Computed values

crystal & system & functional & remark & result \\
\hline
a free-standing (100) film of 3 cation layers cut from polar orthorhombic (Pca21) ZrO2 & polar axis c, bare & one-shot HSE06 on r²SCAN+rVV10 orbitals and geometries & not checked against measurements; the film left that phase as it relaxed, and what it became depends on the search; the k-mesh can miss a band edge & ionisation energy (mean of both faces) 8.39 eV; electron affinity (mean of both faces) 3.17 eV; calculated band gap (counting any surface states) 5.22 eV \\
freestanding HfO$_{2}$ membrane with (100) faces and 3 cation layers, derived from the monoclinic P21/c polymorph & clean slab & r²SCAN+rVV10 & the same calculation in HSE06 missed its lab check; it may have no barrier to the lower form; only metastable; the k-mesh can miss a band edge & ionisation energy (from the bulk band edge, face with the higher vacuum level) 8.08 eV; ionisation energy (from the bulk band edge, face with the lower vacuum level) 6.95 eV \\
freestanding Hf$_{0.5}$Zr$_{0.5}$O$_{2}$ membrane with (100) faces and 6 cation layers, derived from the monoclinic P21/c polymorph & 1 additional O incorporated as peroxide at each surface, cell area 27 Å², Hf and Zr on alternating atomic planes & r²SCAN+rVV10 & not checked against measurements; the k-mesh can miss a band edge & ionisation energy (face with the higher vacuum level) 7.66 eV; ionisation energy (face with the lower vacuum level) 6.73 eV; electron affinity (face with the higher vacuum level) 4.54 eV; electron affinity (face with the lower vacuum level) 3.61 eV; calculated band gap (counting any surface states) 3.12 eV \\